Computed values

## HfC [Fm-3m], interstitial Cl (Cl_i) diffusion, at the rate-limiting saddle point for three-dimensional migration, Cl adjacent to 4 C and 3 Hf, while at equilibrium Cl replaces one C and pushes it off its site
r²SCAN results
shortest Cl-C distance: 1.90 Å
shortest Cl-Hf distance: 2.24 Å
distance of Cl from the nearest ideal C site: 1.66 Å
length of Cl's hop: 0.84 Å